Computed values

Nb$_{3}$Ti$_{13}$ in Amm2, no. 38 by HSE06 => DOS near E$_{F}$ (about ±0.4 eV) 0.773 states/eV per atom
AuInPdY in F$\bar{4}$3m, no. 216, (110) face, t$_{film}$ = 4.8 Å by r2SCAN+SOC (remark: doubtful: it includes the strain energy of another functional's geometry) => surface energy per unit area 1.0 J m⁻²
AgNi$_{2}$Sn, slab cut parallel to the (100) plane, ~9 Å slab cut parallel to the {0001} planes of the hexagonal parent structure by WC => DOS near E$_{F}$ (about ±0.2 eV) 0.726 states/eV per atom
CaPt3P in I4mm by PBEsol => cell volume per atom 17 Å³ per atom